DFT results

formula; symmetry; case; method; remark; result
GeSi5N8; #6; C_N defect (site 1 of 8), 6.25% C doping; PBE; -; "net spin moment of the cell 1 μB; largest spin moment on one atom 0.233 μB"
Hf2TiVO8; #6; neutral v_O defect (site 6 of 8), calculated in a cell of 24 atoms; PBE; -; "net spin moment of the cell 2 μB; largest spin moment on one atom 1.069 μB"
TiSnS4; #164; Sb_Ti defect, 1 of 4 replaced; PBE; doubtful; "net spin moment of the cell 0.000 μB; largest spin moment on one atom 0.000 μB"
Mg4ZrN4; P-43m; Cu substituting for Mg (site 2 of 2), 1 in 16; B3LYP; doubtful; "net spin moment of the cell 0.250 μB; largest spin moment on one atom 0.039 μB"
nitratine (NaNO3); R-3c; Si substituting for N, 12.5% Si; PBEsol; -; "net spin moment of the cell 0.993 μB; largest spin moment on one atom 0.199 μB"
Ba2GeSe2Te2; #11; Bi_Te defect (site 2 of 2), 1 of 8 replaced; PBEsol; -; "net spin moment of the cell 1 μB; largest spin moment on one atom 0.216 μB"
LiNbF6; #148; neutral Cu_i defect, -2% biaxial strain in the (0001) plane (cubic {111}), 32-atom supercell; PW91; -; "net spin moment of the cell 1 μB; largest spin moment on one atom 0.212 μB"
AlBN2; #115; neutral V_Al defect, biaxial ε∥ = -1.2% on (001), 64 atoms/cell; PBE; -; "net spin moment of the cell 0.999 μB; largest spin moment on one atom 0.165 μB"
Li3SrGaTe4; P-43m; Hg substituting for Ga, 1 in 4; PBEsol; doubtful; net spin moment of the cell 0.987 μB
Sc3InGaN5; Cm; neutral Sc vacancy (site 3 of 3), 30-atom cell; PBEsol; doubtful: the moment doesn't fit the electron count, so bands are partly filled on this k-mesh; "net spin moment of the cell 1.195 μB; largest spin moment on one atom 0.128 μB"
CuGaW2O8; P2; N substituting for O (site 4 of 4), 1 in 16; BLYP; -; "net spin moment of the cell 1 μB; largest spin moment on one atom 0.373 μB"
W4S7Se; #6; Ga_W defect (site 3 of 4), 12.5% Ga doping; PBE+D3(BJ); doubtful; "net spin moment of the cell 0.089 μB; largest spin moment on one atom 0.015 μB"
TiSnSe4; #156; substitutional vanadium on the titanium site, 1 of 4 replaced; r2SCAN; doubtful: the moment doesn't fit the electron count, so bands are partly filled on this k-mesh; "net spin moment of the cell 1.165 μB; largest spin moment on one atom 1.541 μB"
Ga4TeSe2S; #156; N_S defect, 1 of 4 replaced; PBE+D3(BJ); doubtful; "net spin moment of the cell 0.214 μB; largest spin moment on one atom 0.036 μB"
ReO3-type WO3; -; neutral H_i defect, calculated in a cell of 32 atoms; PBE; -; "net spin moment of the cell 1 μB; largest spin moment on one atom 0.819 μB"
CdSnF6; #148; Ga_Sn defect, +3% (0001) epitaxial strain, dopant fraction 1/4; r2SCAN; -; "net spin moment of the cell 1 μB; largest spin moment on one atom 0.145 μB"